Calculated properties

GGA-PBEsol predicts that Li2AuSn (F-43m) (+2.4% (111) biaxial strain, out-of-plane dimension fixed) has a density of states within about 0.2 eV of the Fermi level of 0.261 states/eV per atom, a mean Fermi velocity of 10.21 10⁵ m/s, an energy relative to the unstrained cell of 8.781 meV/atom and a mean in-plane stress, positive in tension of 3.577 GPa.